Simulation summary

compound & symmetry & system & theory & remark & isotropic ⁸⁷Sr hyperfine coupling constant [MHz] & dipolar hyperfine coupling constant T of ⁸⁷Sr (A∥ = a_iso + 2T) [MHz] \\
\hline
wurtzite GaN & P63mc & Sr on Ga's site, charge +1, spin 1, about Cs symmetry, nucleus: Sr with 5 N at 2.30 to 3.00 Å, part of the defect, 2.34 Å from the atom with the most spin & r2SCAN on HSE06 geometries & rough, as it's sensitive to the k-mesh; the isotropic part lacks core polarization & -9.82 & -4.73 \\
antiferrodistortive strontium titanium trioxide & - & aluminum-vacancy pair (Al_Ti–Vac_O), charge +2, spin 1/2, on the O site with 4 Sr and 2 Ti at a mean 2.49 Å, about C1 symmetry, nucleus: Sr with 11 O at 2.64 to 2.80 Å, 2.67 Å from the atom with the most spin & HSE06 hybrid DFT & some of the distortion may be the host's own; the isotropic part lacks core polarization & 6.06 & 0.43 \\